DFT results

Sc5Ag3 in P63/mcm was studied in r2SCAN, where its real permittivity ε′ at 633 nm equals -4.5 and its imaginary part of the dielectric constant at a wavelength of 633 nm equals 15.
SrMg11 in I41/amd was studied in r2SCAN, where its real permittivity ε′ at 633 nm equals -26 and its imaginary part of the dielectric constant at a wavelength of 633 nm equals 15.